Computed values

With harmonic transition-state theory on RPBE//rev-vdW-DF2, we obtain for the reaction RuCl2(CO)3* + SiH3* → RuCl(CO)3* + SiH3Cl* on Ru(0001) (remark: only an estimate, as no saddle converged; a reactant or product has no intact minimum) a log10 of the forward rate constant in site⁻¹ s⁻¹ at 200 °C and unit coverages of 1.1, a log10 of the forward rate constant in site⁻¹ s⁻¹ at 300 °C and unit coverages of 3.0 and a log10 of the forward rate constant in site⁻¹ s⁻¹ at 400 °C and unit coverages of 4.3. With RPBE//r2SCAN+rVV10, we obtain for initially clean monoclinic ZrO2(-111) with 0.8 O atoms per nm² replaced by S (1.33 nm² cell) a surface-modification-induced change in vacuum level relative to the electrostatic potential at the slab center of 0.27 eV. With PBEsol, we obtain for the B step (close-packed, with a triangular microfacet) on the (111) surface of CoSi2 (fluorite structure, unreconstructed, terrace ending in a whole Si-Co-Si layer, one layer high, from the vicinal (110) surface with terraces 4.3 Å wide, third lowest-energy edge termination in PBEsol at midway chemical potentials, whose least coordinated atom is Co with 4 neighbours, with 1 fewer Si atom per period than the crystal and its terraces would have, for the Co atom with 4 neighbours within 2.76 Å) an outward relaxation perpendicular to the vicinal surface relative to the bulk-terminated position of -0.14 Å, an average bond length change relative to bulk of -3.1 % and an εd − EF (occupied states only) of -1.73 eV. With r2SCAN+rVV10//rev-vdW-DF2, we obtain for *Al(CH3CH(CH2)CH3)3F → *Al(CH3CH(CH2)CH3)3 + *F on γ-TiAl(110) (Al-terminated) (remark: the same calculation in rev-vdW-DF2 missed its lab check; only an estimate, as no saddle converged; the slab's lower magnetic state isn't used) an ETS − EIS, with the adsorbed reactant as initial state of 1.21 eV. With PBEsol on HSE06 geometries, we obtain for a substitutional Ni impurity at the Ga site in GaN (charge 0, spin 3/2, about C3v symmetry, nucleus: Ga with 4 N at 1.94 to 1.96 Å, 3.17 Å from the atom with the most spin, mean of 3 alike, the lower in isotropic coupling's size of 2 such) (remark: the isotropic part lacks core polarization) a ⁶⁹Ga isotropic hyperfine coupling of -0.73 MHz and a dipolar hyperfine coupling T(⁶⁹Ga) (A∥ = A_iso + 2T) of 1.17 MHz. With r2SCAN+rVV10 with HSE06 band edges, we obtain for a substitutional Zn impurity at the Sb site in orthorhombic Sb2Se3 (Pnma, orthorhombic) (on the 4c site with 6 Se neighbours at a mean 2.95 Å) (remark: this method missed its lab check) a transition level ε(+1/-1) measured from the VBM of 0.35 eV and a transition level ε(+1/-1) measured down from the CBM of 1.06 eV. With HSE06 on r2SCAN+rVV10 geometries, we obtain for ZrO2 with the monoclinic P21/c structure, Sr acceptors on 3.12% of the cation sublattice, O-site vacancies (1.56%) providing charge compensation (clamped to the polar phase's (001) plane at +3% biaxial strain, in its own lowest orientation, one quasi-random Zr31SrO63 cell) (remark: not checked against measurements) a film energy relative to the polar orthorhombic phase (Pca2_1) film of -112.4 meV per formula unit. With HSE06-D3(BJ)//r2SCAN+rVV10, we obtain for the ligand transfer F* + Al(CH3)3 → CH3* + AlF(CH3)2, which hands CH3 to a top Y atom (originally bonded to 8 F) on YF3(010) facet (1.66 nm² cell) (remark: r2SCAN+rVV10 missed its lab check on barriers; a higher saddle may lie on the way; a lower path may exist; the saddle may be that of another motion) an activation energy from the adsorbed state of 1.20 eV, an energy of the transition state relative to the isolated reactants of -0.03 eV, a reverse barrier height referenced to the adsorbed products of 1.05 eV and an overall activation energy with desorption included, taken as the largest climb from any state to a later one of 1.99 eV. With HSE06, we obtain for V_O with added N near the a-Al2O3/a-InGaZnO4 interface (2.0 Å into the amorphous Al2O3 from interface 2) (remark: one site in one model; a lower structure may be missing; its depth differs with its charge; not checked against measurements) an energy released on binding a free N atom, with the defect in charge state +2 both before and after of 1.08 eV, an energy required to remove the N atom to a free atom, with the Fermi level at the VBM of amorphous InGaZnO4 of 1.60 eV and a binding energy Eb referenced to an isolated N atom, positive for a bound state, for the Fermi level at the middle of the amorphous InGaZnO4 band gap of 1.08 eV. Calculations on CH2NC* dissociation into CH2* and CN* on Mo(110) with optB88-vdW//rev-vdW-DF2 (remark: the same calculation in rev-vdW-DF2 missed its lab check) yield an ETS − EIS, with the adsorbed reactant as initial state of 0.66 eV. Calculations on selenium-substituted ZnO in the wurtzite structure at an anion-site concentration of 2.08% (stress-free, Zn48O47Se cell, single domain) with r2SCAN+rVV10 yield an electronic (clamped-ion) part of the piezoelectric coefficient e33 of -0.68 C m⁻², a piezoelectric tensor component e33, internal-displacement contribution of 1.99 C m⁻² and an elastic stiffness coefficient C33, clamped-ion contribution of 308 GPa. Calculations on adsorbed WOBr3 on W(110) with detailed balance with unit sticking on RPBE//rev-vdW-DF2 (remark: the same calculation in rev-vdW-DF2 missed its lab check on binding energies; a bond is so stretched that an adsorbate may be little more than its pieces; some starts fell apart, so it may be short-lived) yield a log10 k_des (s⁻¹) at 200 °C of -16.1, a log10 k_des (s⁻¹) at 300 °C of -10.0 and a log10 k_des (s⁻¹) at 400 °C of -5.7. Calculations on oxygen vacancy defect in a monoclinic-phase ZrO2(010) capacitor with top and bottom TiN(001) electrodes and 5.5 more oxygen atoms per nm² (2.0 Å from the electrode's outer plane at interface 1, at a site bonded to 1 Ti + 2 Zr, 9.2×10¹³ per cm²) with HSE06 (remark: one site in one model; the defect moves or rebonds away from this site; includes another atom's leaving its site; not checked against measurements) yield a defect formation energy at the electrode Fermi level, referenced to O2 molecules of 1.23 eV, an energy change for transferring the O from this site into the electrode in place of an inner N, which shifts towards or into the interface (negative when favourable) of 0.31 eV, a ΔE_scav for O from this site into a N vacancy already present in the electrode (< 0 favourable) of -3.22 eV and an energy change on moving this site's O atom to the closer interface (negative if energetically favorable) of -0.71 eV. Calculations on the removal of one surface atom as Cu(g) on Cu(110) slab, initially bare, with S surface coverage of 16.7 atoms per square nanometre (0.72 nm² cell) with RPBE//r2SCAN+rVV10 (remark: not checked against measurements; a rebuilt layer, which a real surface needn't reach; an upper bound) yield a removal energy at the easiest site found, with any ligands taken from the surface of 3.12 eV. Calculations on a free-standing (100) film of 6 cation layers cut from polar orthorhombic (Pca21) HfO2 (polar axis c, 1×2 cell, bare) with one-shot HSE06 on r2SCAN+rVV10 orbitals and geometries (remark: not checked against measurements; the k-mesh can miss a band edge) yield a χ (bulk CBM, two-surface average) of 2.54 eV. With r²SCAN, we obtain for an O atom (bonded to 1 In and 2 Ga; 2.73 Å from the defect) at an O vacancy holding one H (charge -1; as H on metal; the missing O was bonded to 1 In, 2 Ga and 1 Zn; nearest metals Zn at 1.8 Å, Ga at 2.2 Å, Ga at 2.4 Å, In at 2.5 Å and Ga at 2.9 Å) in am-InGaZnO4 (remark: not checked against measurements; a learned potential made the glass; it may ionize in a larger cell; metals trap two of the electrons, and in HSE06 such forms are almost never as stable as charge +1; includes a lasting rearrangement of the glass; without the cell's charged background, about 0.2 eV higher per unit of positive charge; with the core hole its sign may differ) a ΔEB(O 1s, initial state) with respect to the pristine-film O average of 0.24 eV and an initial-state O 1s core-level binding energy shift relative to the same atom in the defect-free structure of 0.01 eV. With r2SCAN+rVV10//rev-vdW-DF2, we obtain for the reaction NO* → N* + O* on Mo/N-terminated β-Mo2N(001) (remark: the same calculation in rev-vdW-DF2 missed its lab check) an ETS − EIS, with the adsorbed reactant as initial state of 0.37 eV. Calculations on RuCp2 adsorbed on fluorinated anatase TiO2(101), with 5.2 terminal F and 5.2 bridging F per nm² (coverage 0.86 per nm², intact) with r2SCAN+rVV10 (remark: the gap nearly closes, so it's sensitive to the cell and method) yield an adsorbate net charge from Bader analysis of 0.53 e, a change in vacuum level on adsorption of -1.98 eV and a magnitude of the net Hirshfeld spin moment on the adsorbate of 0.49 μ_B. With LAK on r2SCAN geometries, we obtain for an O atom (bonded to 1 In, 1 Ga and 1 Zn at 1.79 to 2.10 Å) in amorphous In-Ga-Zn oxide (In:Ga:Zn = 2:1:1) (defect-free, quenched sample 7) (remark: such values missed their lab check; a learned potential made the glass) a ¹⁷O quadrupole coupling C_Q (eQV_zz/h) of 4.83 MHz. With rev-vdW-DF2 with HSE06 band edges, we obtain for a substitutional P impurity at the Al site in InAl7N8 (Cm, monoclinic) (an ordered alloy, on the 2a site with 4 N neighbours at a mean 1.91 Å, with the pure elements as reservoirs) (remark: not checked against measurements) a formation energy ΔEf with the Fermi level at the center of the bandgap of 2.96 eV and an energetically most favorable charge state, Fermi level halfway between VBM and CBM of 2 e. Calculations on the gas-phase reaction Si(CH3)3(N(CH3)2) + SiH3OH → Si(CH3)3(OSiH3) + HN(CH3)2 (second reactant: a molecular model of a lone silanol, in its smallest model; surface modeled: silica) with CCSD(T)//ωB97X-D3(BJ) (remark: not checked against measurements) yield a molar reaction enthalpy ΔrH at T = 298 K of -67.5 kJ/mol. With r2SCAN+rVV10//rev-vdW-DF2, we obtain for *CH2CH → *CH2C + *H on TaSi2(10-12) (Si-terminated) (remark: the same calculation in rev-vdW-DF2 missed its lab check) an ETS − EIS, with the adsorbed reactant as initial state of 0.98 eV. Calculations on Ti impurity in ZrN (Fm-3m, cubic) (rich limits set by the pure elements or spontaneous vacancies, ignoring other compounds) with r²SCAN (remark: this method missed its lab check) yield a Zr-rich equilibrium activation enthalpy of diffusion via V_Zr, with its most stable site as the zero of energy of 6.05 eV and an equilibrium activation energy Q for diffusion via Zr vacancies in the N-rich limit, measured from its lowest-energy site of 3.84 eV. Calculations on an In atom (neighbours O at 2.12, 2.13, 2.19, 2.31 and 2.59 Å; H at 1.82 Å; nearest metal In at 3.19 Å; 1.82 Å from the defect) at an O vacancy holding two H (charge 0; as two H on metals; the missing O was bonded to 4 In; nearest metals In at 2.1 Å, In at 2.2 Å, In at 2.7 Å, In at 3.0 Å and In at 3.5 Å) in amorphous In-Zn oxide (In:Zn = 2:1) with r²SCAN (remark: not checked against measurements; a learned potential made the glass; the structure isn't a minimum in HSE06; with the core hole its sign may differ) yield a ΔEB(In 1s, initial state) with respect to the pristine-film In average of 0.33 eV and an initial-state In 1s core-level binding energy shift relative to the same atom in the defect-free structure of 0.28 eV.